## Sn<sub>4</sub>S<sub>2</sub>SeTe [P4mm]
DFT (LDA) results
lowest Γ-point phonon frequency excluding acoustic modes (imaginary reported as negative): -60.07 cm^-1